With DFT-HSE06, we obtain for Li2TiTeO6 (Pnn2) a net magnetization of 0.00 μB per atom.